Computed values

MgO (Fm-3m), Cd on Mg's site, neutral, 1e20 defects/cm³; PBEsol (partly with r2SCAN force constants) + T-matrix and Boltzmann transport (remark: the same calculation in r2SCAN missed its lab check); lattice thermal conductivity at 300 K (free paths limited by boundaries to 20 nm): 17.3 W/(m K); lattice thermal conductivity at 300 K (free paths limited by boundaries to 100 nm): 26.5 W/(m K); lattice thermal conductivity at 300 K (free paths limited by boundaries to 1000 nm): 34.0 W/(m K)
alpha-Ga2O3 (R-3c), interstitial Fe atom, charge +2, 4 unpaired electrons, no free-carrier scattering, 1e20 defects/cm³, averaged over directions; PBEsol (partly with r2SCAN force constants) + T-matrix and Boltzmann transport (remark: the same calculation in r2SCAN missed its lab check on dopants that give free carriers; the defect's scattering is probably a little low; leaves out scattering by the defect's spin or reorientation); lattice thermal conductivity at 300 K (free paths limited by boundaries to 20 nm): 4.74 W/(m K); lattice thermal conductivity at 300 K (free paths limited by boundaries to 100 nm): 6.70 W/(m K); lattice thermal conductivity at 300 K (free paths limited by boundaries to 1000 nm): 9.53 W/(m K)
3C-SiC (F-43m), Fe on Si's site, charge +1, 1 unpaired electron, no free-carrier scattering, 1e20 defects/cm³; HSE06 (partly with r2SCAN force constants) + T-matrix and Boltzmann transport (remark: the same calculation in r2SCAN missed its lab check on dopants that give free carriers; leaves out scattering by the defect's spin or reorientation; may not be converged in the phonon mesh; from a small supercell, whose images affect the defect strongly); lattice thermal conductivity at 300 K (with only the defect's mass change): 337 W/(m K)
diamond (C), substitutional F dopant, charge -1, 2 unpaired electrons, no free-carrier scattering, 1e20 defects/cm³; HSE06 (partly with r2SCAN force constants) + T-matrix and Boltzmann transport (remark: the same calculation in r2SCAN missed its lab check on dopants that give free carriers; leaves out scattering by the defect's spin or reorientation; from a small supercell, whose images affect the defect strongly); lattice thermal conductivity at 300 K (free paths limited by boundaries to 20 nm): 62.9 W/(m K); lattice thermal conductivity at 300 K (free paths limited by boundaries to 100 nm): 164 W/(m K); lattice thermal conductivity at 300 K (free paths limited by boundaries to 1000 nm): 311 W/(m K)
wurtzite GaN (P63mc), Br on N's site, charge +2, no free-carrier scattering, 1e20 defects/cm³, averaged over directions; PBEsol (partly with r2SCAN force constants) + T-matrix and Boltzmann transport (remark: the same calculation in r2SCAN missed its lab check on dopants that give free carriers; the defect's scattering is probably a little low); lattice thermal conductivity at 300 K (with only the defect's force-constant change): 118 W/(m K)
α-Al2O3, Cl-on-O substitution, charge +1, no free-carrier scattering, 1e20 defects/cm³, averaged over directions; HSE06 (partly with r2SCAN force constants) + T-matrix and Boltzmann transport (remark: the same calculation in r2SCAN missed its lab check on dopants that give free carriers); lattice thermal conductivity at 300 K (with only the defect's mass change): 36.0 W/(m K)
zincblende Ge0.5Si0.5 (F-43m), Au-on-Si substitution, ordered model, charge -1, no free-carrier scattering, 1e20 defects/cm³; r2SCAN + T-matrix and Boltzmann transport (remark: this method missed its lab check on dopants that give free carriers; rough, as its electronic state depends on the k-points; the real, disordered material conducts heat much less well; sensitive to a small gap between the defect's levels); lattice thermal conductivity at 300 K (with only the defect's mass change): 41.0 W/(m K); lattice thermal conductivity at 300 K (with only the defect's force-constant change): 33.0 W/(m K)
monoclinic ZrO2, In-on-Zr substitution, charge -1, no free-carrier scattering, 1e20 defects/cm³, averaged over directions; PBEsol (partly with r2SCAN force constants) + T-matrix and Boltzmann transport (remark: the same calculation in r2SCAN missed its lab check on dopants that give free carriers; the defect's scattering is probably a little low; the host's anharmonic force constants fit less well than usual); lattice thermal conductivity at 300 K (free paths limited by boundaries to 20 nm): 4.89 W/(m K); lattice thermal conductivity at 300 K (free paths limited by boundaries to 100 nm): 7.12 W/(m K); lattice thermal conductivity at 300 K (free paths limited by boundaries to 1000 nm): 9.28 W/(m K)
ZnInGaO4 (R3m), Er on Ga's site, ordered model, neutral, averaged over directions; r2SCAN + T-matrix and Boltzmann transport (remark: this method missed its lab check; the real, disordered material conducts heat much less well); lattice thermal conductivity at 300 K (1e17 defects/cm³): 24.8 W/(m K); lattice thermal conductivity at 300 K (1e18 defects/cm³): 24.7 W/(m K); lattice thermal conductivity at 300 K (1e19 defects/cm³): 24.0 W/(m K); lattice thermal conductivity at 300 K (1e20 defects/cm³): 20.2 W/(m K); lattice thermal conductivity at 300 K (1e21 defects/cm³): 12.4 W/(m K)
diamond cubic Si (Fd-3m), Ag on Si's site, charge +1, no free-carrier scattering, 1e20 defects/cm³; PBEsol (partly with r2SCAN force constants) + T-matrix and Boltzmann transport (remark: the same calculation in r2SCAN missed its lab check on dopants that give free carriers; may not be converged in the phonon mesh; rough, as its electronic state depends on the k-points; the force constants are rough; sensitive to a small gap between the defect's levels); lattice thermal conductivity at 300 K (with only the defect's mass change): 68.8 W/(m K); lattice thermal conductivity at 300 K (with only the defect's force-constant change): 42.9 W/(m K)
zinc-blende AlP (F-43m), Sb on P's site, neutral; HSE06 (partly with r2SCAN force constants) + T-matrix and Boltzmann transport (remark: the same calculation in r2SCAN missed its lab check); lattice thermal conductivity at 300 K (1e17 defects/cm³): 105 W/(m K); lattice thermal conductivity at 300 K (1e18 defects/cm³): 101 W/(m K); lattice thermal conductivity at 300 K (1e19 defects/cm³): 82.2 W/(m K); lattice thermal conductivity at 300 K (1e20 defects/cm³): 45.3 W/(m K); lattice thermal conductivity at 300 K (1e21 defects/cm³): 15.4 W/(m K)
β-Si3N4, vacant Si lattice site, charge -4, no free-carrier scattering, 1e20 defects/cm³; HSE06 (partly with r2SCAN force constants) + T-matrix and Boltzmann transport (remark: the same calculation in r2SCAN missed its lab check on dopants that give free carriers; the defect's scattering is probably a little low; this method makes the pure crystal's conductivity far too high; a lower structure may have been missed; this charge state may not be the stable one); lattice thermal conductivity at 300 K (perpendicular to c): 67.1 W/(m K); lattice thermal conductivity at 300 K (along c): 113 W/(m K)